DFT results

Sn3CdO4 [P4mm]; r2SCAN+rVV10; calculated minimum direct energy gap: 1.382 eV
In2ScAlO6 [P4/mmm], same cell size and shape as Bi2ScAlO6; DFT-PBEsol; mean nearest-neighbour distance: 2.049 Å; average In-site bond length (12 nearest neighbors): 2.757 Å